Computed values

| formula | symmetry | theory | Re ε_r at 633 nm wavelength | imaginary part of the dielectric function at 633 nm |
|---|---|---|---|---|
| Dy1 Ru1 Si1 | Pnma | r²SCAN | 4.4 | 19 |
| Zr4Ti3Co2 | C2/m | r²SCAN | -0.39 | 26 |
| Mg11 Pd1 Y1 | C2/m | r²SCAN | -14 | 20 |
| MoNiP | Pnma | r²SCAN | 5.0 | 21 |
| Cu4 Ga1 Mn1 | Cmmm | r²SCAN | -8.1 | 14 |
| Hf1 Mn1 Pt2 | P4/mmm | r²SCAN | 4.3 | 24 |
| Ag1 Zr2 | Cmcm | r²SCAN | -6.6 | 24 |
| Ag1 Al2 Sc2 | C2/m | r²SCAN | -4.8 | 13 |
| Pd6 Y1 Zr1 | P4/mmm | r²SCAN | 33 | 30 |
| Ga3 Pd1 Sc1 | Pm-3m | r²SCAN | 0.98 | 21 |
| CaMgAu2Ga2 | P-3m1 | r²SCAN | -12 | 15 |
| Ca1 Ga6 In1 | Pmm2 | r²SCAN | -21 | 33 |